DFT results

Crystal & Space group & Case & Functional & Remark & Result \\
\hline
BaAg5 & P6/mmm & r2SCAN structure & PBEsol + Boltzmann transport with a constant mean free path & the same calculation in r2SCAN missed its lab check; a component's sign depends on the scattering that is assumed; so anisotropic that a polycrystal's value can lie far from the mean & ordinary weak-field Hall coefficient at 295 K (negative if electron-like) (field along a) -1.74 ×10⁻¹⁰ m³/C; ordinary weak-field Hall coefficient at 295 K (negative if electron-like) (field along c) -5.55 ×10⁻¹⁰ m³/C; ordinary weak-field Hall coefficient at 295 K (negative if electron-like) (averaged over directions) -3.01 ×10⁻¹⁰ m³/C \\
two-atom system of uncharged Cu and Cd in free space & - & lowest electronic state found, classical scattering by the repulsive part of the potential, by centre-of-mass energy & scalar-relativistic LDA & not checked against measurements & momentum-transfer cross section (at 100 eV) 4.32 Å²; momentum-transfer cross section (at 300 eV) 2.73 Å²; momentum-transfer cross section (at 1000 eV) 1.47 Å²; momentum-transfer cross section (at 3000 eV) 0.794 Å² \\
the reaction cyclo[CH2CH2CH2CHCHCH]* → chd* + H* on Si-terminated Mo5Si3(110) & - & chd: 1,3-cyclohexadiene & RPBE//rev-vdW-DF2 & - & activation barrier from the adsorbed reactant 0.72 eV \\
molybdenum (Mo) & Im$\bar{3}$m & freestanding 1.78 nm thick membrane with (110) surface orientation, made, 8 atomic layers, with 7.1 F atoms/nm² adsorbed in an ordered layer on the top face & PBEsol on rescaled r²SCAN geometries & this method missed its lab check on elements' work functions & work function (mean of the top and bottom faces) 4.93 eV \\
two-atom system of uncharged S and Ge in free space & - & lowest electronic state found, relative to the separate atoms & scalar-relativistic PBE0 & not checked against measurements & interaction energy (1.8 Å apart) -4.759 eV \\
amorphous InGaZnO_x (In/Ga/Zn molar ratio 1/3/2) & - & O atom (neighbours Ga at 1.85 Å (which has 4 O), Ga at 1.88 Å (4 O), In at 2.12 Å (5 O); 2.57 Å from the defect) at an O vacancy (charge 0; the missing O was bonded to 1 In, 1 Ga and 1 Zn; nearest metals Zn at 1.5 Å, Ga at 1.6 Å, In at 2.5 Å, Ga at 3.1 Å and Ga at 3.1 Å) & r²SCAN with a full core hole & such values missed their lab check; a learned potential made the glass & shift of the onset of the O K-edge absorption (relative to the same atom without the defect) -0.39 eV; shift of the centroid of the O K-edge absorption (relative to the same atom without the defect) -0.08 eV \\
a shorted capacitor of tetragonal (P4mm) KNbO3 (001) between Ag(001) electrodes & - & 17 cation planes thick, ending in NbO2, fcc Ag strained to fit the film, abrupt single-domain model, polarity named as it started, at the interface that the polarization points toward & r²SCAN+rVV10 & not checked against measurements; the film lost most of its polarization as it relaxed & areal density of contacts from the film's O to the electrode's Ag 12.7 per nm²; shortest length of contacts from the film's O to the electrode's Ag 2.47 Å; mean length of contacts from the film's O to the electrode's Ag 2.47 Å; areal density of contacts from the film's Nb to the electrode's Ag 25.4 per nm²; shortest length of contacts from the film's Nb to the electrode's Ag 3.36 Å; mean length of contacts from the film's Nb to the electrode's Ag 3.36 Å \\
Se vacancy with added O near the interface of amorphous HfO2 on monolayer WSe2 & - & 1.6 Å into the monolayer WSe2 from interface 1 & HISS & one site in one model; not checked against measurements & binding energy (positive if bound) relative to a free O atom (charge 0 before and after) 7.01 eV; binding energy (positive if bound) relative to a free O atom (charge -2 before and after) 5.67 eV; binding energy (positive if bound) relative to a free O atom (Fermi level at the VBM of monolayer WSe2) 7.01 eV; binding energy (positive if bound) relative to a free O atom (Fermi level at mid-gap of monolayer WSe2) 7.01 eV; binding energy (positive if bound) relative to a free O atom (Fermi level at the CBM of monolayer WSe2) 6.15 eV \\
iridium (Ir) & Fm$\bar{3}$m & freestanding 1.16 nm thick membrane with (100) surface orientation, made, 6 atomic layers, with 6.7 F atoms/nm² adsorbed in an ordered layer on the top face, 300 K, current along [011] & RPBE on rescaled r²SCAN geometries & not checked against measurements & ballistic conductance per width (Fermi level shifted by -0.2 eV) 20.3 G₀/nm; ballistic conductance per width (Fermi level shifted by -0.1 eV) 18.4 G₀/nm; ballistic conductance per width (Fermi level shifted by +0.1 eV) 17.4 G₀/nm; ballistic conductance per width (Fermi level shifted by +0.2 eV) 16.9 G₀/nm \\
elementary step NH* + O* → OH* + N* on CoSi$_{2}$(111) with Si termination & - & - & rev-vdW-DF2 & not checked against measurements; the surface itself rearranges & reaction energy (each species adsorbed separately) 0.37 eV \\
Al$_{3}$Lu & Pm$\bar{3}$m & Al$_\text{i}$ defect & RPBE & not checked against measurements & effective formation energy (stoichiometric crystal at 300 °C) 1.63 eV \\
LaIr3 & R-3m & r2SCAN structure & r²SCAN + Boltzmann transport with a constant relaxation time & this method missed its lab check on Hall coefficients for a constant mean free path & ordinary weak-field Hall coefficient at 295 K (negative if electron-like) (field along a) 2.56 ×10⁻¹⁰ m³/C; ordinary weak-field Hall coefficient at 295 K (negative if electron-like) (field along c) 3.40 ×10⁻¹⁰ m³/C; ordinary weak-field Hall coefficient at 295 K (negative if electron-like) (averaged over directions) 2.84 ×10⁻¹⁰ m³/C \\
an N dangling bond (backed by two Si and one Ga) near the interface of Si3N4 on the polar faces of GaN & - & 1.1 Å into the amorphous Si3N4 from interface 1, the Ga face, (0001), of GaN against Si3N4, total charge 0, reaction: N• + H2 → N-H + H & LC-ωPBE & one path at one site in one model; the released atom ends up bonded, not free; an end point may not be fully relaxed; more than one step, with one saddle converged; the path dips below its end; the products have a lower arrangement; not checked against measurements & reverse barrier 1.31 eV \\
WSi2 & I4/mmm & La migration by the vacancy mechanism, on Si's site, paired with a vacancy of Si & optB86b-vdW on r²SCAN geometries & not checked against measurements; an upper bound; activation energies built on it missed their lab check & migration barrier (within the (001) plane) 1.98 eV; upper bound on the migration barrier (in all three dimensions) 2.90 eV \\
isolated slab with 8 metal-atom layers built from bulk ferroelectric Pca21 HfO$_{2}$ in the (111) orientation & - & polar axis c, with 1 × (F⁻ added on the positive face and O replaced by F on the negative face) per 45 Å² cell & LDA on r²SCAN+rVV10 geometries & not checked against measurements & surface energy (mean of both faces, relative to the crystal and free HF and H2O at 0 K) 1.04 J/m2; energy relative to the bulk monoclinic (P21/c) phase and free HF and H2O at 0 K 230.8 meV per cation; energy of the crystal that it was cut from relative to the bulk monoclinic (P21/c) phase 48.6 meV per cation; energy change from the bare film (per pair of charges put on the faces, taking up HF and giving off H2O, negative if favorable) -4.183 eV; vacuum level at the polarization's positive face minus that at its negative face 0.73 eV \\
CH$_{3}$N(C)CH$_{3}$* → CH$_{3}$N(C)CH$_{2}$* + H* on Rh(111) & - & - & harmonic transition-state theory on optB88-vdW//rev-vdW-DF2 & the same calculation in rev-vdW-DF2 missed its lab check on barriers & log10 of the forward rate constant in s⁻¹ (200 °C) 0.1; log10 of the forward rate constant in s⁻¹ (300 °C) 2.2; log10 of the forward rate constant in s⁻¹ (400 °C) 3.7; log10 of the backward rate constant in s⁻¹ (300 °C, per site at unit coverages) 6.8 \\
amorphous InGaZnO$_{4}$ (a-InGaZnO$_{4}$) & - & O atom (neighbours Zn at 1.94 Å (which has 4 O), Zn at 1.95 Å (4 O), Zn at 2.06 Å (5 O), In at 2.51 Å (6 O); 3.32 Å from the defect) at an O vacancy (charge 0; the missing O was bonded to 2 In and 2 Zn; nearest metals In at 1.7 Å, Zn at 1.8 Å, In at 2.4 Å, Ga at 3.0 Å and Zn at 3.5 Å) & DFT-r2SCAN & such values missed their lab check; a learned potential made the glass; includes a lasting rearrangement of the glass & quadrupole coupling C_Q of ¹⁷O 3.97 MHz; field-gradient asymmetry η 0.16 \\
clean Ru(0001) & - & reaction Ru(tmm)(CO)3 → Ru(tmm)(CO)2* + CO* (Ru(tmm)(CO)3 = tricarbonyl(trimethylenemethane)ruthenium) at a full inhibitor layer of acetylacetone (enol) (bound by Hacac → C5H7O2* + ½ H2; 2.5 per nm²), 1.57 nm² cell & optB88-vdW//r²SCAN+rVV10 & not checked against measurements; the inhibitors move aside, over an unknown barrier & reaction energy (from the separated reactants to the adsorbed products) -2.15 eV \\
scandium trialuminide (Al$_{3}$Sc) & Pm$\bar{3}$m & bound Ar–vacancy pair, with the vacancy on the Al site,, Ar next to 4 Sc and 8 Al & DFT-r2SCAN & - & shortest Ar-Sc distance 2.95 Å; shortest Ar-Al distance 3.03 Å; distance of Ar from the nearest ideal Al site (a vacated one) 0.00 Å \\
wurtzite AlN with Zn on 6.25% of the cation sites and Mo on 2.08% of the cation sites & - & stress-free, one quasi-random Al44Zn3MoN48 cell, uniform polarization reversal through the layered hexagonal structure & DFT-r2SCAN & the same calculation in r2SCAN+rVV10 missed its lab check; real films switch at far lower fields & intrinsic coercive field from the path's steepest slope (forward) 28.6 MV/cm; intrinsic coercive field from the path's steepest slope (backward) 29.4 MV/cm \\
silicon carbide (SiC) & P6$_{3}$mc & one S atom replacing one C atom at the (3,1)-type single Shockley SF on (0001), 4H polytype, Zhdanov numbers counted towards the Si face, charge 0, relative to its hexagonal site in the bulk & HSE06 on r²SCAN geometries (VASP) & not checked against measurements; a lower structure may be missing & site energy (0.9 Å from the fault's middle towards the cation face, in cubic stacking) -0.030 eV; site energy (1.6 Å from the fault's middle towards the anion face, in cubic stacking) -0.381 eV \\
gallium nitride (GaN) & - & V$_\text{N}$ defect, charge +3, atom: N with 4 Ga at 1.87 to 1.99 Å, 3.2 Å from the defect & DFT-r2SCAN & - & Bader charge of N (ground state) -1.58 e; change in the Bader charge of N (from the perfect crystal) 0.03 e \\
SiF$_{2}$CH$_{3}$* → SiFCH$_{3}$* + F* on W(110) & - & - & harmonic transition-state theory on RPBE//rev-vdW-DF2 & - & log10 of the forward rate constant in s⁻¹ (200 °C) 7.4; log10 of the forward rate constant in s⁻¹ (300 °C) 8.4; log10 of the forward rate constant in s⁻¹ (400 °C) 9.1; log10 of the backward rate constant in s⁻¹ (300 °C, per site at unit coverages) 9.7 \\
nitrogen substituting for oxygen in amorphous gallium zinc oxide with Ga:Zn = 1:5 & - & at an O site originally bonded to Zn at 1.88 Å, Zn at 1.90 Å, Ga at 1.98 Å & DFT-HSE06 & a learned potential made the glass; not checked against measurements, and a related check on crystals missed; one site in one model; includes a lasting rearrangement of the glass & reaction energy of filling the O vacancy (negative if favourable) (from ½N2, charge 0 when empty and -1 when filled, Fermi level at the conduction band minimum) 1.19 eV; reaction energy of filling the O vacancy (negative if favourable) (from ½N2, charge +2 when empty and -1 when filled, Fermi level at the conduction band minimum) 0.48 eV \\
amorphous In-Ga mixed oxide with a molar In-to-Ga ratio of 1:5 & - & O atom (bonded to 2 In and 1 Ga; 3.04 Å from the defect) at interstitial H (charge -1; as H on metal; nearest metals Ga at 1.6 Å, Ga at 2.0 Å, Ga at 2.4 Å, In at 3.1 Å and Ga at 3.2 Å) & DFT-r2SCAN & not checked against measurements; a learned potential made the glass; usually not the lowest form at this charge; without the cell's charged background, about 0.2 eV higher per unit of positive charge; with the core hole its sign may differ & initial-state O 1s binding-energy shift (relative to its element's mean in the defect-free film) -0.55 eV; initial-state O 1s binding-energy shift (relative to the same atom without the defect) 0.09 eV \\
amorphous InGaZnO_x (In/Ga/Zn molar ratio 2/2/1) & - & Zn atom (bonded to 4 O and 1 H; to 4 O without the defect; 1.68 Å from the defect) at interstitial H (charge -1; as H on metal; nearest metals Ga at 1.7 Å, Zn at 1.7 Å, In at 3.0 Å, Ga at 3.0 Å and In at 3.2 Å) & DFT-r2SCAN & such values missed their lab check; a learned potential made the glass; usually not the lowest form at this charge; includes a lasting rearrangement of the glass; the sign means little, as η is near 1 & quadrupole coupling C_Q of ⁶⁷Zn -15.6 MHz; field-gradient asymmetry η 0.94 \\
YNiP & P63/mmc & r2SCAN structure & DFT-PBEsol & - & ballistic conductance per area (across the (0001) plane) 0.389 ×10¹⁵ S/m²; ballistic conductance per area (across the (10-10) plane) 0.495 ×10¹⁵ S/m²; ballistic conductance per area (across the (11-20) plane) 0.494 ×10¹⁵ S/m²; ballistic conductance per area (across the (10-11) plane) 0.491 ×10¹⁵ S/m² \\
ordered Hf$_{0.5}$Zr$_{0.5}$O$_{2}$ & Pc & V$_\text{O}$–C$_\text{O}$ center, polar orthorhombic phase, Hf and Zr in alternate (001) planes, charge +3, spin 1/2, on the O site with 1 Hf and 2 Zr at a mean 2.11 Å and the O site with 2 Hf and 1 Zr at a mean 2.11 Å, about C1 symmetry, nucleus: Zr with 6 O at 2.04 to 2.28 Å and 1 C at 2.27 Å, 2.27 Å from the atom with the most spin & r²SCAN on HSE06 geometries & the isotropic part lacks core polarization; in a test radical the isotropic part was over 25% off the all-electron value & axial ⁹¹Zr hyperfine coupling b (A∥ = a + 2b) -7.24 MHz \\
hydrogen-terminated Si(001)-2×1 surface & - & reaction H(g) + H* → H2(g) (abstraction by a radical) at a surface Ge atom next to Ge, 2.36 nm² cell & HSE06-D3(BJ)//r²SCAN+rVV10 with a CCSD(T) cluster correction & not checked against measurements & reaction energy (from the separated reactants to the separated products) -1.40 eV; reaction energy (from the separated reactants to the adsorbed products, before desorption) -1.42 eV; desorption energy of the gaseous product 0.03 eV \\
isolated slab with 8 metal-atom layers built from bulk ferroelectric Pca21 ZrO$_{2}$ in the (110) orientation & - & polar axis c, with 1 H2O taken up on each face per 37 Å² cell & PBEsol on r²SCAN+rVV10 geometries & not checked against measurements & energy relative to the bulk monoclinic (P21/c) phase and free H2O at 0 K 254.6 meV per cation; energy of the crystal that it was cut from relative to the bulk monoclinic (P21/c) phase 52.3 meV per cation \\
amorphous Si3N4 with 4.3 NH2 and 4.3 NH per nm² & - & etch step (*N)3SiF + HF(g) + NH3(g) → (*N)2SiF2 + *NH + NH3(g) (HF breaking the Si-N back bond, with NH3 as the proton's relay), at the Si that starts bonded to F at 1.60, N at 1.73, N at 1.76 and N at 1.78 Å, whose 1.73 Å bond breaks, 1.16 nm² cell & HSE06-D3(BJ)//r²SCAN+rVV10 & r2SCAN+rVV10 missed its lab check on barriers; a higher saddle may lie on the way; its edge-sharing tetrahedra may be unusually reactive; one patch of a glass that a learned potential made; one site of one small amorphous model; other bonds change too; the surface is metastable, as it has a lower form & activation barrier (from the adsorbed state) 1.36 eV; transition-state energy (relative to the separated reactants) -0.12 eV; reverse barrier (from an intermediate) 0.76 eV; overall barrier (largest rise from any state to a later one, desorption included) 1.40 eV \\
Heusler Pd2HfAl & Fm-3m & - & LAK & not checked against measurements; the lattice has imaginary phonons at 295 K in one or more functionals & Fermi surface area summed over both spins 25.8 Å⁻²; mean Fermi velocity 5.21 ×10⁵ m/s; density of states at the Fermi level 0.533 states/(eV atom) \\